DFT results

Within PET-MAD-S 1.6 (machine-learned potential), Al₃In₂Mg₁₆Sn₃ [#1] (middle pair) (remark: doubtful: the cells may differ in a second way, such as a distortion that only some of them made, so their differences needn't come from the stated change) is found to have a defect–defect interaction energy (negative if attractive) of 0.005 eV.

Selenium on the chlorine site (6-fold site) in Ag₆Cl₈Mg [#139] (1 out of 16) was studied in MS2 (remark: doubtful: it includes the strain energy of another functional's geometry), where its substitution energy E_sub equals 1.18 eV.

Within PBEsol+D3(BJ), the Cs₂FH(112̄0) surface [#166] (8.8 Å thick film) (remark: doubtful: it includes the strain energy of another functional's geometry) is found to have a specific surface energy of 0.33 J/m2.

An isolated sheet of skippenite (Bi₂Se₂Te) (2L) was studied in LDA (VWN), where its CBM effective mass equals 0.08 m₀.

Within SevenNet-0+D3(BJ) (machine-learned potential), a neutral vacancy on the tellurium sublattice (next to 1 Hf and 5 Te) in HfTe₅ [#63] (36-atom supercell, Te-rich conditions) is found to have an energy of formation of 0.67 eV.

Within DFT (PBEsol), AlGa3TeSeS2 [P1] is found to have a harmonic average of the effective mass of holes over crystal directions of 0.723 m₀ and a ΔE_mix vs. Pm Al₄TeSeS₂ and Pm Ga₄TeSeS₂ of -12.47 meV atom⁻¹.

Within HSE06 hybrid DFT, Fe substituting for Ga (site 1 of 3) in Ga5AlN6 [R3] (20% Fe) is found to have a theoretical maximum bandgap in the neighbourhood of the Fermi energy of 2.909 eV, a theoretical ε(lowest unoccupied) − ε(highest occupied) of 2.909 eV, a total spin moment per cell of 5 μB and a largest atomic spin magnetic moment of 4.030 μB.

Within MACE-MPA-0 (machine-learned potential), phosphorus on the germanium site (site 6 of 7) in ordered Ge₀.₈₇₅Sn₀.₁₂₅ [#156] (1 out of 28) is found to have a substitution energy E_sub of 0.17 eV.